At the ωB97M-V//ωB97X-D3(BJ) level, the gas-phase addition MoO2I2 + H2 → Mo(OH)2I2 shows a Eckart tunneling factor at the highest transition state (100 °C, singlet path) of 980, a Eckart tunneling factor at the highest transition state (200 °C, singlet path) of 15, a Eckart tunneling factor at the highest transition state (300 °C, singlet path) of 4.5 and a Eckart tunneling factor at the highest transition state (400 °C, singlet path) of 2.7.

At the ωB97M-V//ωB97X-D3(BJ) level, the gas-phase reaction Ru(chd)(CO)2 + C6H5OH → RuH(OC6H5)(chd)(CO)2 (second reactant: a molecular model of a phenolic hydroxyl; surface modeled: an oxidised carbon mask, or a resist; chd: 1,3-cyclohexadiene) shows a Eckart tunneling factor at the highest transition state (100 °C) of 2.6, a Eckart tunneling factor at the highest transition state (200 °C) of 1.8, a Eckart tunneling factor at the highest transition state (300 °C) of 1.5 and a Eckart tunneling factor at the highest transition state (400 °C) of 1.3.

According to ωB97M-V//ωB97X-D3(BJ), SiCl₄ + SiH₂I₂ → SiCl₃I + SiH₂ClI (gas-phase ligand exchange) has a Eckart tunneling factor at the highest transition state (100 °C) of 1, a Eckart tunneling factor at the highest transition state (200 °C) of 1, a Eckart tunneling factor at the highest transition state (300 °C) of 1 and a Eckart tunneling factor at the highest transition state (400 °C) of 1.

According to ωB97M-V//ωB97X-D3(BJ), SiHCl₃ + SiH₂I₂ → SiCl₃I + SiH₃I (gas-phase ligand exchange) has a Eckart tunneling factor at the highest transition state (100 °C) of 1, a Eckart tunneling factor at the highest transition state (200 °C) of 1, a Eckart tunneling factor at the highest transition state (300 °C) of 1 and a Eckart tunneling factor at the highest transition state (400 °C) of 1.